Simulation summary

formula	symmetry	system	theory	remark	result
gaseous CuCl(CNMe)	-	name: chloro(methyl isocyanide)copper	r2SCAN-D4//ωB97X-D3(BJ)	not checked against measurements; the double hybrid and the other functionals disagree	IE_v 8.89 eV; adiabatic ionization potential 8.88 eV
solid Mo(C5H12N2S)(CO)5 (C5H12N2S has SMILES CN(C)C(=S)N(C)C)	-	crystalline molecular solid, P21/c symmetry, primitive-cell Z = 4	rev-vdW-DF2	-	mean distance between bonded molybdenum and carbon atoms 2.029 angstrom; mean distance between bonded molybdenum and sulfur atoms 2.602 angstrom; shortest O···H contact between neighbouring molecules 2.43 angstrom; shortest C···H contact between neighbouring molecules 2.82 angstrom; shortest O···C contact between neighbouring molecules 3.12 angstrom; shortest Mo···O contact between neighbouring molecules 4.14 angstrom
aqueous cleavage of the Si-O bond of SiF2-O in the ring SiF2O(SiH2O)3 (a cluster model of SiO2) by acid hydrolysis with H3O⁺	-	3 added explicit waters, c(etchant) = 1 mol/L, along the associative path	r2SCAN-D4/SMD//B3LYP-D4	this method missed its lab check; the change with temperature is unreliable; probably too high, as the hydronium must stay beside the bond	base-10 logarithm of the per-bond Eyring rate in s⁻¹ at 80 °C and an etchant concentration of 1 mol L⁻¹ -0.2; base-10 logarithm of the per-bond Eyring rate in s⁻¹ at 160 °C and an etchant concentration of 1 mol L⁻¹ 0.2
CH3OH(ads) on Co(0001)	-	-	detailed balance with unit sticking on optB88-vdW//rev-vdW-DF2	the same calculation in rev-vdW-DF2 missed its lab check on binding energies	lg(k_des/s⁻¹) at T = 200 °C 10.0; lg(k_des/s⁻¹) at T = 300 °C 11.0; lg(k_des/s⁻¹) at T = 400 °C 11.6
c-Si	-	platinum–vacancy pair (VSi–PtSi), charge -2, atom: Si with 4 Si at 2.34 to 2.37 Å, 3.8 Å from the defect	r2SCAN ΔSCF	such values missed their lab check; one k-point can split like atoms by about 0.3 eV; the frozen core may make Si's shifts 10 to 20% too large	Si 2p binding energy shift with respect to the pristine bulk -0.70 eV; initial-state Si 2p binding-energy shift with respect to the pristine crystal -0.67 eV; final-state relaxation contribution to the Si 2p BE shift from the perfect-lattice value -0.03 eV
H/Si(001)-(2×1) with one subsurface C atom under the active site	-	reaction SiCl2(g) + H* → SiHCl2* (insertion in a surface bond) at a surface Si atom, 2.36 nm² supercell	transition-state theory on r2SCAN+rVV10	not checked against measurements	log10 of the gas-surface reaction rate in s⁻¹ per free site at a reactant gas pressure of 1 Torr and 400 °C 1.9; log10 of the gas-surface reaction rate in s⁻¹ per free site at a reactant gas pressure of 1 Torr and 600 °C 1.8; log10 of the gas-surface reaction rate in s⁻¹ per free site at a reactant gas pressure of 1 Torr and 800 °C 1.8; log10 of the gas-surface reaction rate in s⁻¹ per free site at a reactant gas pressure of 1 Torr and 1000 °C 1.8; base-10 logarithm of the rate constant (s⁻¹) at 400 °C, with the adsorbed state as the initial state 9.3; base-10 logarithm of the rate constant (s⁻¹) at 600 °C, with the adsorbed state as the initial state 10.0
corundum-type Ga2O3	-	tantalum incorporated on the gallium sublattice (TaGa)	DD-RSH-CAM	-	ZPL energy for hole capture by the +1 charge state 5.35 eV; relaxation energy for hole capture in charge state +1 1.17 eV; mean energy of the phonons coupled to hole capture by a centre of charge +1 81 meV; Huang–Rhys factor (lower bound) for hole capture in the +1 charge state 14.5; classical activation barrier to radiationless hole capture at a centre of charge +1 3.75 eV; PL band maximum ħω_max for radiative capture of a VBM hole in charge state +1 4.18 eV
gaseous FeI(CO)4	-	name: tetracarbonyliodoiron	PBE0-D3(BJ)//ωB97X-D3(BJ)	not checked against measurements; the double hybrid and the other functionals disagree; probably a little low, as the bonds to iodine come out too short	vertical electron affinity EA_v 1.92 eV; vertical photodetachment energy of the anion 3.37 eV
thermal ALD of TiSi on Si-terminated TiSi(210) (axes b < c < a) from TiCl4, then SiH4	-	doses: 10 Pa for 2 s then 100 Pa for 10 s, with 5 s purges	a mean-field microkinetic model on optB88-vdW//rev-vdW-DF2 (worse than guessing on published processes)	this model missed its lab check; some by-products' volatility is assumed; no growth of TiSi; that may be false, as this functional puts deposition too far uphill	net Si loading per cycle at T = 100 °C 0.00 atoms/nm²; net Ti loading per cycle at T = 100 °C 0.00 atoms/nm²; net Si loading per cycle at T = 200 °C 0.00 atoms/nm²; net Ti loading per cycle at T = 200 °C 0.00 atoms/nm²; net Si loading per cycle at T = 300 °C 0.00 atoms/nm²; net Ti loading per cycle at T = 300 °C 0.00 atoms/nm²
SiH2Cl adsorbed on Si-terminated HfSi(210) (axes b < c < a)	-	-	rev-vdW-DF2	this method missed its lab check	formation energy (gas-phase references: SiH4, HCl, H2) -2.09 eV
amorphous In-Ga-Zn oxide (In:Ga:Zn = 4:1:1)	-	Ga atom (bonded to 4 O; 2.37 Å from the defect) at interstitial H (charge -1; as a hydroxyl; nearest metals Ga at 2.4 Å, In at 2.6 Å, In at 2.7 Å, In at 2.8 Å and In at 3.2 Å)	r²SCAN	such values missed their lab check; a learned potential made the glass; metals trap two of the electrons, and in HSE06 such forms are almost never as stable as charge +1; includes a lasting rearrangement of the glass; the sign means little, as η is near 1	C_Q(⁷¹Ga) -18.2 MHz; quadrupolar asymmetry parameter η_Q 1
bixbyite In2O3	Ia-3	Au on In's site, charge +2, on the In site with 6 O at 2.18 Å, atom: O with 1 Au at 2.03 Å and 3 In at 2.23 to 2.29 Å, 2.0 Å from the defect	r²SCAN	-	ground-state Bader charge of O -1.06 e; change in O Bader charge relative to the perfect crystal 0.23 e
gaseous GeBrI3	-	name: bromotriiodogermane	binary-encounter-Bethe (BEB) theory on Hartree-Fock orbitals with an ωB97M-V threshold	not checked against measurements	peak value of the total electron ionisation cross-section Q_ion 21.7 Å²; incident electron energy at maximum ionization cross section 56 eV
polar o-phase (Pca21) ZrO2 (011) film with 8 layers of metal ions and vacuum on both sides	-	polar along c, 1 O removed from each face per 38 Å² cell and 2 Cl added per O removed, polarity labels refer to the as-cut slab	r2SCAN+rVV10	not checked against measurements; the film left that phase as it relaxed, and what it became depends on the search	excess stress per surface in the direction of the 5.27 Å cell edge (positive values tensile) 1.14 N/m; half the slab's total excess 2D stress perpendicular to the 5.27 Å lattice vector (tensile positive) 1.40 N/m; absolute excess shear stress per surface along the 5.27 Å lattice vector 0.19 N/m
amorphous HfO2 surface with an OH density of 6.7 nm⁻²	-	reaction O-H* + HfCp(NMe2)3 → O-Hf(C5H5)(NMe2)2* + HNMe2 (HfCp(NMe2)3 = (cyclopentadienyl)tris(dimethylamido)hafnium) at a full inhibitor layer of butanoic acid (bound by nPrCOOH + OH* → C4H7O2* + H2O; 5.0 per nm²), less one molecule per cell,, in-plane cell area 1.19 nm², pressure of the gas 10 Pa	transition-state theory on rev-vdW-DF2//r2SCAN+rVV10	not checked against measurements; a surface atom is drawn up, over an unknown barrier; an unconfirmed saddle; one patch of a glass that a learned potential made; with estimated vibrations	activation energy for reaction out of the adsorbed state from the Arrhenius equation at 250 °C 1.87 eV; log10 of the rate constant from the adsorbed state in s⁻¹ at 250 °C -7.4; log10 of the reverse rate constant in s⁻¹ at 250 °C 8.5; log10 of the reaction probability per surface collision at 250 °C -19.9
ferroelectric o-phase (Pca21) Hf0.5Zr0.5O2 (001) layer between two grounded W (110) contacts	-	8 cation monolayers, ordered alloy, bcc W epitaxially strained to the film, abrupt interfaces, single domain, cubic fluorite reference for P, modified top interface (outermost cations all Al, 1/2 O vacancies per outermost cation), P directed from the film into the top electrode	RPBE on r2SCAN+rVV10 geometries	the same calculation in HSE06 missed its lab check	Schottky barrier for electrons Φ_Bn (P away from the contact) 1.42 eV; Schottky barrier for electrons Φ_Bn (P toward the contact) 1.33 eV; p-type SBH (polarization away from the interface) 2.74 eV; E_F − E_V at the interface that the polarisation points towards 2.83 eV
aluminum cluster containing 5 atoms, supported on ruthenium(0001)	-	most stable cluster geometry obtained, surface reaction not included	RPBE	the same calculation in r2SCAN+rVV10 missed its lab check; a larger cell may hold a lower, longer shape	single-atom removal energy, referenced to an isolated adatom on the surface 0.38 eV
fluorosilicate glass (SiOF) with 7% F (modelled as Si36F8O68)	-	one HF molecule, at one cell's lowest site, centred 2.76 Å from the nearest atom of the undisturbed glass, closest contact H to O 1.72 Å, at rest	r2SCAN+rVV10	the glass is a bond-switching model	overall charge on the molecule by Bader partitioning -0.04 e; molecular bond length d 0.952 angstrom; displacement of the most displaced atom of the amorphous host 0.28 angstrom; ΔE_strain of the amorphous host 0.11 eV
Cu(111) (clean surface)	-	ordered monolayer of the phosphonic acid C10H6F17O3P (R-PO(OH)2 → RPO3H* + ½ H2, R = 1H,1H,2H,2H-perfluorodecyl), 3.04 molecules/nm², 1 per cell	optB88-vdW on rev-vdW-DF2 geometries	not checked against measurements	reaction energy per molecule relative to the uncoated surface and gas-phase molecules (negative = favorable) -2.39 eV
amorphous SiO2 with 4.1 OH per nm²	-	reaction O-H* + MoO2Cl2 → O-MoO2Cl* + HCl at a full inhibitor layer of trimethoxy(propyl)silane (bound by Si(nPr)(OMe)3 + H* → SiC5H13O2* + CH4O; 2.8 per nm²), 1.45 nm² cell, gas at 10 Pa	transition-state theory on ωB97M-V//r2SCAN+rVV10	not checked against measurements; one patch of a glass that a learned potential made; the slab has a lower form; with estimated vibrations	log10(r_net / s⁻¹) per site at 250 °C, competing reactions neglected -8.6; log10(r_net / s⁻¹) per site at 400 °C, competing reactions neglected -7.0; log10(r_net / s⁻¹) per site at 550 °C, competing reactions neglected -5.9
perovskite-type CdHfO3	-	fully relaxed, R3c, pseudocubic setting, a ≤ b ≤ c	r2SCAN+rVV10	not checked against measurements	mean polar off-centring of hafnium along the a axis 0.081 angstrom; mean Hf polar displacement along the b axis 0.081 angstrom; mean Hf polar displacement along the c axis 0.081 angstrom; ionic polarisation using formal charges 37.8 μC/cm²
gaseous MoCl(CO)4	-	name: tetracarbonylchloromolybdenum	ωB97X-D3(BJ)	-	max. bond angle C-Mo-Cl 134 degrees
wurtzite AlN containing 33.3 at.% gadolinium relative to total cations	-	film orientation (0001), biaxial strain -3%, one Al32Gd16N48 SQS, switching path: uniform, via layered hexagonal	r2SCAN+rVV10	not checked against measurements	energy barrier for polarization reversal 471.7 meV per formula unit; energy of the switched state relative to the initial state, with the dopant sites unchanged 7.4 meV per formula unit
first transition state in the aqueous cleavage of the Si-F bond of Si(OSiH3)2(OH)-F (a cluster model of fluorinated SiO2) by OH⁻	-	3 further explicit waters, etchant at 1 mol/L, associative path; at this point: Si-O forms and 2 H transfers	ωB97M-V/SMD//B3LYP-D4	-	Wiberg bond order between the central Si and the leaving F 0.54; net atomic charge of the silicon centre from intrinsic atomic orbitals 1.93 e; IAO charge on the leaving F -0.62 e; WBI(Si–O, forming) 0.22